Calculated properties

unsupported 8-cation-layer Hf₀.₅Zr₀.₅O₂ (100) slab cleaved from the tetragonal P42/nmc phase, indexed using lattice parameters 3.6, 3.6 and 5.2 Å, alternating planes of hafnium and zirconium, uptake of 1 NH₃ per 37 Å² cell on each face
functional: LDA on r²SCAN+rVV10 geometries
remark: not checked against measurements; it may have no barrier to the lower form; sensitive to the arrangement of H; only metastable
absolute vacuum-level difference between the two surfaces: 0.00 eV